Within r²SCAN, ScTi2Ga4 [I4/mmm] is found to have a magnetic moment per atom of 0.0 μB per atom.